gas-phase reaction SiH3Cl → SiH2 + HCl by r²SCAN+rVV10//ωB97M-V (remark: the same calculation in ωB97M-V missed its lab check on main-group barriers; the saddle lies below the separated products) -> activation enthalpy at 298 K (one step) 290.3 kJ/mol
gas-phase reaction CH3N(CH3)CH2CH2NCH2 → HN(CH3)2 + CH2CHNCH2 by r²SCAN+rVV10//PBE0-D3(BJ) (remark: the same calculation in ωB97M-V missed its lab check on main-group barriers) -> activation enthalpy at 298 K (one step) 203.1 kJ/mol
gas-phase reaction Te(OiPr)2 + H2O → Te(OH)(OiPr) + iPrOH by r²SCAN-D4//PBE0-D3(BJ) (remark: not checked against measurements; the barrier from the reactants' complex may be much higher) -> one-step enthalpic barrier at 298 K, measured from the isolated reactants 43.7 kJ/mol
gas-phase reaction Sc(iBu)3 → ScH(iBu)2 + Me2C=CH2 by r²SCAN-D4//PBE0-D3(BJ) (remark: not checked against measurements; the saddle lies below the separated products) -> enthalpy of activation at 298 K (one step) 59.7 kJ/mol
gas-phase ligand exchange Ru(CH3)Cp(CO)2 + AlH3 → RuHCp(CO)2 + AlH2(CH3) by PW6B95-D3(BJ)//ωB97X-D3(BJ) (remark: not checked against measurements) -> enthalpic barrier at 298 K from infinitely separated reactants along the singlet reaction path 67.4 kJ/mol
the gas-phase reaction cyclo[C(CH3)(SiI3)CHCHCHCH] → cyclo[C(CH2)CHCHCHCH] + SiHI3 by ωB97M(2)//PBE0-D3(BJ) (remark: the same calculation in ωB97M-V missed its lab check on main-group barriers) -> activation enthalpy at 298 K (one step) 330.3 kJ/mol
the gas-phase reaction Al(CH3)3 + Si(OCH3)(OSiH3)3 → Al(OSi(OSiH3)3)(CH3)2 + C2H6, second reactant: a molecular model of a methoxy group; surface modeled: silica by r²SCAN-D4//ωB97X-D3(BJ) (remark: not checked against measurements) -> enthalpic barrier at 298 K from infinitely separated reactants along the singlet reaction path 135.6 kJ/mol
the gas-phase reaction Ti(N(CH3)2)4 + SiH(NH2)3 → TiH(N(CH3)2)3 + Si(NH2)3(N(CH3)2), second reactant: a molecular model of a hydride on nitride; surface modeled: silicon nitride by r²SCAN-D4//ωB97X-D3(BJ) (remark: not checked against measurements) -> enthalpic barrier at 298 K from infinitely separated reactants along the singlet reaction path 52.8 kJ/mol
gas-phase reaction W(NtBu)2(NMe2)2 + NH3 → W(NtBu)2(NH2)(NMe2) + HNMe2 by ωB97M(2)//PBE0-D3(BJ) (remark: not checked against measurements; the barrier from the reactants' complex may be much higher) -> one-step enthalpic barrier at 298 K, measured from the isolated reactants 48.0 kJ/mol
gas-phase reaction SiCl3(NHiPr) → SiCl3(NH2) + propene by ωB97M-V//PBE0-D3(BJ) (remark: not checked against measurements) -> enthalpy of activation at 298 K (one step) 295.0 kJ/mol, one-step free-energy barrier, ΔG‡, at T = 298 K and p = 1 bar 294 kJ/mol, one-step free-energy barrier, ΔG‡, at T = 500 K and p = 1 bar 294 kJ/mol, one-step free-energy barrier, ΔG‡, at T = 700 K and p = 1 bar 293 kJ/mol
the gas-phase reaction SiH3(NsBu2) + HF → SiH3F + HNsBu2 by CCSD(T)//PBE0-D3(BJ) (remark: not checked against measurements; the barrier from the reactants' complex may be much higher) -> one-step enthalpic barrier at 298 K, measured from the isolated reactants 12.4 kJ/mol
the gas-phase reaction In(NEtMe)3 + H2O → In(NEtMe)2(OH) + HNEtMe by r²SCAN-D4//PBE0-D3(BJ) (remark: not checked against measurements; the saddle lies below the separated products; the reactants first form a complex; the barrier from the reactants' complex may be much higher) -> one-step enthalpic barrier at 298 K, measured from the isolated reactants -62.6 kJ/mol
gas-phase reaction BH3 → BH + H2 by r²SCAN-D4//ωB97M-V (remark: the same calculation in ωB97M-V missed its lab check on main-group barriers; the saddle lies below the separated products) -> activation enthalpy at 298 K (one step) 356.9 kJ/mol
gas-phase reaction Fe(dmap)3 + H2O → Fe(OH)(dmap)2 + Hdmap, dmap: 1-dimethylamino-2-propoxo by PBE0-D3(BJ) (remark: not checked against measurements; the saddle lies below the separated products; the reactants first form a complex; the barrier from the reactants' complex may be much higher) -> one-step enthalpic barrier at 298 K, measured from the isolated reactants -3.8 kJ/mol, activation entropy at 298 K and 1 bar for a single step, relative to separated reactants -177 J/(mol K)
gas-phase silylation Cu(acac)2 + SiH4 → Cu(SiH3)(acac) + Hacac, Hacac: acetylacetone (enol), acac: acetylacetonate by PW6B95-D3(BJ)//ωB97X-D3(BJ) (remark: not checked against measurements) -> H(TS) − H(separated reactants) at 298 K on the doublet (S = 1/2) surface 145.5 kJ/mol
gas-phase reaction Al(C2H5)3 → AlH(C2H5)2 + C2H4 by r²SCAN-D4//PBE0-D3(BJ) (remark: the same calculation in ωB97M-V missed its lab check on main-group barriers; the saddle lies below the separated products) -> activation enthalpy at 298 K (one step) 105.7 kJ/mol
gas-phase reaction Cd(OMe)2 → CdH(OMe) + HCHO by ωB97M-V//PBE0-D3(BJ) (remark: not checked against measurements) -> enthalpy of activation at 298 K (one step) 144.3 kJ/mol, one-step free-energy barrier, ΔG‡, at T = 298 K and p = 1 bar 147 kJ/mol, one-step free-energy barrier, ΔG‡, at T = 500 K and p = 1 bar 148 kJ/mol, one-step free-energy barrier, ΔG‡, at T = 700 K and p = 1 bar 150 kJ/mol
gas-phase reaction Al(OEt)3 → AlH(OEt)2 + MeCHO by PBE0-D3(BJ) (remark: not checked against measurements; the saddle lies below the separated products) -> enthalpy of activation at 298 K (one step) 158.8 kJ/mol, activation entropy ΔS‡ at T = 298 K and p = 1 bar for a single step -1 J/(mol K)
addition channel of the gas-phase MoOF4 + HCl reaction leading to Mo(OH)ClF4 by CCSD(T)//ωB97X-D3(BJ) (remark: not checked against measurements; its basis overbinds saddles with such heavy atoms, so the barrier is probably too low) -> enthalpic barrier at 298 K from infinitely separated reactants along the singlet reaction path 120.7 kJ/mol
gas-phase reaction ZrMe4 + H2O → ZrMe3(OH) + CH4 by ωB97M(2)//PBE0-D3(BJ) (remark: not checked against measurements; the reactants first form a complex; the barrier from the reactants' complex may be much higher) -> one-step enthalpic barrier at 298 K, measured from the isolated reactants -13.6 kJ/mol
gas-phase reaction Si(nPr)(OMe)3 → SiH(OMe)3 + propene by PBE0-D3(BJ) (remark: not checked against measurements) -> enthalpy of activation at 298 K (one step) 312.8 kJ/mol, activation entropy ΔS‡ at T = 298 K and p = 1 bar for a single step -27 J/(mol K)
the gas-phase reaction AsH2Et → AsH3 + C2H4 by r²SCAN-D4//PBE0-D3(BJ) (remark: not checked against measurements) -> enthalpy of activation at 298 K (one step) 241.3 kJ/mol
gas-phase reaction Bi(NEt2)3 + H2O → Bi(NEt2)2(OH) + HNEt2 by PBE0-D3(BJ) (remark: not checked against measurements; the reactants first form a complex; the barrier from the reactants' complex may be much higher) -> one-step enthalpic barrier at 298 K, measured from the isolated reactants -9.1 kJ/mol, activation entropy at 298 K and 1 bar for a single step, relative to separated reactants -157 J/(mol K)
gas-phase reaction SiMe3(NC4H8) + HF → SiMe2F(NC4H8) + CH4, NC4H8: pyrrolidino by CCSD(T)//PBE0-D3(BJ) (remark: not checked against measurements; the barrier from the reactants' complex may be much higher) -> one-step enthalpic barrier at 298 K, measured from the isolated reactants 136.0 kJ/mol